SevenNet-0 (machine-learned potential) run on Ta2CrFe (space group No. 123) finished: ΔHf = -0.22 eV per atom
HSE06 run on Ba2SrCaS4 (space group P2/m), +2.25% uniaxial strain along [100] finished: mean atomic volume = 29.3 Å^3/atom